DFT results

* monoclinic HfTe2S [No. 11]: r²SCAN+D3(BJ) mean distance d_avg of the 2 nearest atoms from the Hf site 2.570 Å
* rhombohedral GeSi3 [No. 160]: DFT-LDA calculated minimum direct band gap 1.076 eV